{"formula": "monoclinic Ti(AsO₄)F", "sg": "C2/c, no. 15", "xc": "r²SCAN", "magnitude of the As quadrupole coupling constant [MHz]": 22.6, "max. NQR freq. (As) [MHz]": 12.9, "fluorine electric field gradient (Vzz) [×10²¹ V/m²]": 9.89, "asymmetry parameter η of the F EFG tensor": 0.27}
{"formula": "trigonal BaRuTeO₆", "sg": "P312, no. 149", "xc": "HSE", "calculated energy band gap [eV]": 2.2}
{"formula": "monoclinic RbK₂CeCl₆", "sg": "P2₁/c, no. 14", "xc": "r²SCAN+U", "volume per atom [Å³ per atom]": 34}
{"formula": "tetragonal La₂Ag₃InAl₄", "sg": "P4̄m2, no. 115", "xc": "r²SCAN", "calculated energy band gap [eV]": 0.0}
{"formula": "triclinic TiSn₂V₃(PO₄)₆", "sg": "P1, no. 1", "xc": "r²SCAN+U", "effective mass mn* for electrons 12° away from the a axis [m_e]": 13, "electron effective mass at 4° from the normal to the ab plane [m_e]": 24, "electron effective mass at 18° from the normal to the ac plane [m_e]": 46}
{"formula": "monoclinic NaBBr₃", "sg": "P2₁/c, no. 14", "xc": "r²SCAN+rVV10 shifted to the HSE06 gap", "zero-frequency electronic refractive index": 1.86, "high-frequency relative permittivity": 3.44, "refractive index at a wavelength of 589 nm": 1.89, "long-wavelength birefringence": 0.054, "Δn at 589 nm": 0.058, "V-number": 35}
{"formula": "monoclinic Ag₂Mo₃O₉(SeO₃)", "sg": "P2₁/c, no. 14", "xc": "r²SCAN", "electron density-of-states effective mass [m_e]": 6.6, "electron effective density of states (Nc) at 300 K [cm^-3]": 4.2e+20, "energy of the next conduction band above the lowest one [eV]": 0.00, "effective hole mass [m_e]": 3.4, "hole DOS effective mass [m_e]": 6.5, "effective density of states in the valence band at 300 K [cm^-3]": 4.2e+20}
{"formula": "rhombohedral Pm₆TcO₁₂", "sg": "R3̄, no. 148", "xc": "r²SCAN", "distance between the nearest technetium and oxygen atoms [Å]": 1.94, "distance between the nearest promethium and oxygen atoms [Å]": 2.27}